According to PBE0-D3(BJ)/SMD//B3LYP-D4, HF-mediated Si–N bond scission in the SiCN model cluster Si(CH$_3$)$_3$-NHSiH$_3$ in water (3 further explicit waters, etchant at 1 mol/L, associative path) (remark: this method missed its lab check; ωB97M-V's Si-N barriers are far below those from measured etch rates) has a Gibbs free energy barrier at 25 °C (largest rise from the reactants or any preceding minimum) of 48.3 kJ mol⁻¹ and a common logarithm of the transition-state theory (TST) rate per bond per second in 1 molar etchant at 25 °C of 4.3.
According to r2SCAN-D4/SMD//B3LYP-D4, the oxidation of the silicon–hydrogen bond of Si(OH)F$_2$-H with H$_2$O$_2$ in aqueous medium (3 further explicit waters, etchant at 1 mol/L, multistep oxidation) (remark: this method missed its lab check) has a Gibbs free energy barrier at 25 °C (largest rise from the reactants or any preceding minimum) of 48.5 kJ mol⁻¹ and a common logarithm of the transition-state theory (TST) rate per bond per second in 1 molar etchant at 25 °C of 4.3.
According to ωB97M-V/SMD//B3LYP-D4, the aqueous cleavage of the Si-F bond of Si(OH)3-F by NH3 (3 further explicit waters, etchant at 1 mol/L, associative path) (remark: this method missed its lab check) has a Gibbs free energy barrier at 25 °C (largest rise from the reactants or any preceding minimum) of 71.4 kJ mol⁻¹, a common logarithm of the transition-state theory (TST) rate per bond per second in 1 molar etchant at 25 °C of 0.3 and a log k$_2$ (Eyring, per bond, k$_2$ in M⁻¹ s⁻¹, 25 °C, infinite dilution) of 0.3.
At the PBE0-D3(BJ)/SMD//B3LYP-D4 level, the aqueous cleavage of the Zn-O bond of Zn(OH)(H2O)2-OGa(OH)2(H2O) (a cluster model of an oxide of In, Ga, Zn or Sn, such as IGZO or ITO) by HF with H3O⁺ (3 further explicit waters, etchant at 1 mol/L, its parts already together, a path on which the metal first binds the new group) (remark: this method missed its lab check; the metal has fewer neighbors than in many solids, so may react far more easily than its film; the metal may hold too few waters; ωB97M-V's barriers on metals are below measured ones; forms with a further bridge, which can be much lower, were left out) shows a Gibbs free energy barrier at 25 °C (largest rise from the reactants or any preceding minimum) of 23.0 kJ mol⁻¹ and a log10(k$_{Eyring}$/s⁻¹) per bond at 25 °C with 1 mol/L pre-associated etchant of 8.8.
At the ωB97M-V/C-PCM//B3LYP-D4 level, aqueous Ge-O scission with the HF/H$_3$O⁺ pair as the etchant (GeCl(OH)$_2$-OGeH$_3$ cluster for GeO$_2$) (3 further explicit waters, etchant at 1 mol/L, its parts already together, associative path) (remark: this method missed its lab check) shows a Gibbs free energy barrier at 25 °C (largest rise from the reactants or any preceding minimum) of 49.5 kJ mol⁻¹ and a log10(k$_{Eyring}$/s⁻¹) per bond at 25 °C with 1 mol/L pre-associated etchant of 4.1.
According to ωB97M-V/C-PCM//B3LYP-D4, the breaking of the Hf-O bond by HCl(aq) in hafnium silicate modeled as the cluster HfF$_3$-OSi(OH)$_3$ (3 further explicit waters, etchant at 1 mol/L, its parts already together, an alternative to the lowest path found, a path on which the metal first binds the new group) (remark: this method missed its lab check; the metal has fewer neighbors than in many solids, so may react far more easily than its film; the metal may hold too few waters; ωB97M-V's barriers on metals are below measured ones; forms with a further bridge, which can be much lower, were left out) has a Gibbs free energy barrier at 25 °C (largest rise from the reactants or any preceding minimum) of 46.4 kJ mol⁻¹.
At the LC-ωPBE-D3(BJ)/SMD//B3LYP-D4 level, the aqueous cleavage of the B-O bond of B(OH)2-OPO(OH)2 (a cluster model of borophosphosilicate glass) by HF2⁻ (3 further explicit waters, etchant at 1 mol/L, associative path) (remark: this method missed its lab check) shows a Gibbs free energy barrier at 25 °C (largest rise from the reactants or any preceding minimum) of 34.9 kJ mol⁻¹ and a common logarithm of the transition-state theory (TST) rate per bond per second in 1 molar etchant at 25 °C of 6.7.
At the ωB97M-V/C-PCM//B3LYP-D4 level, Zr–O bond cleavage in Zr(OH)$_3$-OZr(OH)$_3$ (a cluster model of ZrO$_2$) by Cl⁻ in aqueous solution (3 further explicit waters, etchant at 1 mol/L, a path on which the metal first binds the new group) (remark: this method missed its lab check; the metal has fewer neighbors than in many solids, so may react far more easily than its film; the metal may hold too few waters; ωB97M-V's barriers on metals are below measured ones; forms with a further bridge, which can be much lower, were left out) shows a Gibbs free energy barrier at 25 °C (largest rise from the reactants or any preceding minimum) of 61.1 kJ mol⁻¹ and a common logarithm of the transition-state theory (TST) rate per bond per second in 1 molar etchant at 25 °C of 2.1.
At the PBE0-D3(BJ)/SMD//B3LYP-D4 level, the cleavage of the Si–O bond by aqueous H$_2$F$_3$⁻ in the Si(OSiH$_3$)F$_2$-OSiH$_3$ cluster model of SiO$_2$ (3 further explicit waters, etchant at 1 mol/L, associative path) (remark: this method missed its lab check) shows a Gibbs free energy barrier at 25 °C (largest rise from the reactants or any preceding minimum) of 40.0 kJ mol⁻¹ and a common logarithm of the transition-state theory (TST) rate per bond per second in 1 molar etchant at 25 °C of 5.8.
According to PBE0-D3(BJ)/SMD//B3LYP-D4, the aqueous cleavage of the Si-N bond of Si(SiH3)(NH2)2-NHSiH3 (a cluster model of silicon-rich nitride) by water (helped by H3PO4) (3 further explicit waters, etchant at 1 mol/L, a second alternative to the lowest path found, associative path) (remark: this method missed its lab check; ωB97M-V's Si-N barriers are far below those from measured etch rates) has a Gibbs free energy barrier at 25 °C (largest rise from the reactants or any preceding minimum) of 66.9 kJ mol⁻¹.
At the ωB97M-V/SMD//B3LYP-D4 level, HF-induced Si–N scission of Si(OSiH$_3$)$_3$-NHSiH$_3$ (SiON cluster model) in water (3 further explicit waters, etchant at 1 mol/L, an alternative to the lowest path found, associative path) (remark: this method missed its lab check; ωB97M-V's Si-N barriers are far below those from measured etch rates) shows a Gibbs free energy barrier at 25 °C (largest rise from the reactants or any preceding minimum) of 60.5 kJ mol⁻¹.
At the PBE0-D3(BJ)/SMD//B3LYP-D4 level, the wet-etch step in which aqueous F⁻ breaks the Si-H bond on silicon (modeled as the cluster Si(SiH$_3$)$_2$(OH)-H) (3 further explicit waters, etchant at 1 mol/L, associative path) (remark: this method missed its lab check) shows a Gibbs free energy barrier at 25 °C (largest rise from the reactants or any preceding minimum) of 77.3 kJ mol⁻¹ and a common logarithm of the transition-state theory (TST) rate per bond per second in 1 molar etchant at 25 °C of -0.8.
At the ωB97M-V/SMD//B3LYP-D4 level, Ge-Si bond oxidation in an aqueous medium with H$_2$O$_2$ as the oxidizing agent (SiGe represented by a Ge(SiH$_3$)$_2$F-SiH$_3$ cluster) (3 further explicit waters, etchant at 1 mol/L, multistep oxidation) (remark: this method missed its lab check; ωB97M-V's barriers for Ge and SiGe are far above those from measured etch rates) shows a Gibbs free energy barrier at 25 °C (largest rise from the reactants or any preceding minimum) of 102.9 kJ mol⁻¹, a common logarithm of the transition-state theory (TST) rate per bond per second in 1 molar etchant at 25 °C of -5.2 and a log k$_2$ (Eyring, per bond, k$_2$ in M⁻¹ s⁻¹, 25 °C, infinite dilution) of -5.2.
According to r2SCAN-D4/SMD//B3LYP-D4, Ti–N bond cleavage in Ti(OH)$_3$-NH$_2$ (a cluster model of the oxidized titanium nitride surface) by F⁻ in aqueous solution (3 further explicit waters, etchant at 1 mol/L, a path on which the metal first binds the new group) (remark: this method missed its lab check; the metal has fewer neighbors than in many solids, so may react far more easily than its film; the metal may hold too few waters; ωB97M-V's barriers on metals are below measured ones) has a Gibbs free energy barrier at 25 °C (largest rise from the reactants or any preceding minimum) of 19.8 kJ mol⁻¹ and a common logarithm of the transition-state theory (TST) rate per bond per second in 1 molar etchant at 25 °C of 9.3.
At the LC-ωPBE-D3(BJ)/SMD//B3LYP-D4 level, peracetic acid-mediated oxidation of the Ge–H bond of GeH(SiH$_3$)F-H (a molecular model of SiGe) in water (3 further explicit waters, etchant at 1 mol/L, multistep oxidation) (remark: this method missed its lab check; B3LYP-D4 and ωB97M-V disagree, so the saddle may be misplaced; ωB97M-V's barriers for Ge and SiGe are far above those from measured etch rates) shows a Gibbs free energy barrier at 25 °C (largest rise from the reactants or any preceding minimum) of 153.5 kJ mol⁻¹ and a common logarithm of the transition-state theory (TST) rate per bond per second in 1 molar etchant at 25 °C of -14.1.
According to PBE0-D3(BJ)/SMD//B3LYP-D4, the reaction [B(OH)F$_2$–F]⁻(aq) + H2O (B–F bond scission) (3 further explicit waters, in pure water, dissociative path) (remark: this method missed its lab check; rough, as its top isn't a saddle) has a Gibbs free energy barrier at 25 °C (largest rise from the reactants or any preceding minimum) of 87.9 kJ mol⁻¹ and a log₁₀(k$_{TST}$/s⁻¹) per bond (pure H₂O, 25 °C) of -2.6.
At the r2SCAN-D4/SMD//B3LYP-D4 level, Si-Ge bond oxidation in an aqueous medium with H$_2$O$_2$ as the oxidizing agent (SiGe represented by a SiH(OH)$_2$-GeH$_3$ cluster) (3 further explicit waters, etchant at 1 mol/L, multistep oxidation) (remark: this method missed its lab check; ωB97M-V's barriers for Ge and SiGe are far above those from measured etch rates) shows a Gibbs free energy barrier at 25 °C (largest rise from the reactants or any preceding minimum) of 61.9 kJ mol⁻¹ and a common logarithm of the transition-state theory (TST) rate per bond per second in 1 molar etchant at 25 °C of 2.0.
At the ωB97M-V/SMD//B3LYP-D4 level, the aqueous cleavage of the Si-Si bond of SiHF-Si on an edge of a ten-atom cage cut from silicon and capped with H, as on a (100) face (a cluster model of silicon) by water (3 further explicit waters, in pure water, associative path) (remark: this method missed its lab check) shows a Gibbs free energy barrier at 25 °C (largest rise from the reactants or any preceding minimum) of 72.9 kJ mol⁻¹ and a log₁₀(k$_{TST}$/s⁻¹) per bond (pure H₂O, 25 °C) of 0.0.
According to PBE0-D3(BJ)/SMD//B3LYP-D4, the aqueous cleavage of the Si-B bond of SiH2(OH)-BH3⁻ (a cluster model of boron-doped silicon) by OH⁻ (3 further explicit waters, etchant at 1 mol/L, direct path with no adduct) (remark: this method missed its lab check; continuum solvation is poor at so high a charge) has a Gibbs free energy barrier at 25 °C (largest rise from the reactants or any preceding minimum) of 150.1 kJ mol⁻¹ and a common logarithm of the transition-state theory (TST) rate per bond per second in 1 molar etchant at 25 °C of -13.5.
At the ωB97M-V/SMD//B3LYP-D4 level, Sn–O bond cleavage in Sn(OH)$_3$-OSn(OH)$_3$ (a cluster model of SnO$_2$) by F⁻ in aqueous solution (3 further explicit waters, etchant at 1 mol/L, an alternative to the lowest path found, a path on which the metal first binds the new group) (remark: this method missed its lab check; the metal has fewer neighbors than in many solids, so may react far more easily than its film; the metal may hold too few waters; ωB97M-V's barriers on metals are below measured ones; forms with a further bridge, which can be much lower, were left out) shows a Gibbs free energy barrier at 25 °C (largest rise from the reactants or any preceding minimum) of 50.3 kJ mol⁻¹.
At the DLPNO-CCSD(T)/CBS//B3LYP-D4 plus ωB97M-V/SMD solvation level, aqueous-phase Si–C bond cleavage by H2O in a Si(CH$_3$)$_3$-CH$_3$ cluster model of low-k organosilicate glass (3 further explicit waters, in pure water, an alternative to the lowest path found, direct path with no adduct) (remark: this method missed its lab check) shows a Gibbs free energy barrier at 25 °C (largest rise from the reactants or any preceding minimum) of 249.3 kJ mol⁻¹.
At the LC-ωPBE-D3(BJ)/SMD//B3LYP-D4 level, the aqueous cleavage of the Si-N bond of Si(NH2)2F-NHSiH3 (a cluster model of silicon nitride) by H2O2 (keeping its O-O bond) (3 further explicit waters, etchant at 1 mol/L, an alternative to the lowest path found, associative path) (remark: this method missed its lab check; a structure keeps a stray imaginary mode; ωB97M-V's Si-N barriers are far below those from measured etch rates) shows a Gibbs free energy barrier at 25 °C (largest rise from the reactants or any preceding minimum) of 50.7 kJ mol⁻¹.
According to LC-ωPBE-D3(BJ)/SMD//B3LYP-D4, the oxidation of the Ge–Ge bond in the Ge model cluster GeH$_2$(GeH$_3$)-GeH$_3$ by aqueous H$_2$SO$_5$ (3 further explicit waters, etchant at 1 mol/L, its parts already together, one-step oxidation) (remark: this method missed its lab check; B3LYP-D4 and ωB97M-V disagree, so the saddle may be misplaced; ωB97M-V's barriers for Ge and SiGe are far above those from measured etch rates) has a Gibbs free energy barrier at 25 °C (largest rise from the reactants or any preceding minimum) of 168.1 kJ mol⁻¹ and a log10(k$_{Eyring}$/s⁻¹) per bond at 25 °C with 1 mol/L pre-associated etchant of -16.7.
At the DLPNO-CCSD(T)/CBS//B3LYP-D4 plus ωB97M-V/SMD solvation level, the breaking of the Si–N bond by two molecules of aqueous HF in a Si(OH)$_3$-NH$_2$ cluster representing silicon nitride (3 further explicit waters, etchant at 1 mol/L, its parts already together, associative path) (remark: this method missed its lab check; ωB97M-V's Si-N barriers are far below those from measured etch rates) shows a Gibbs free energy barrier at 25 °C (largest rise from the reactants or any preceding minimum) of 16.4 kJ mol⁻¹ and a log10(k$_{Eyring}$/s⁻¹) per bond at 25 °C with 1 mol/L pre-associated etchant of 9.9.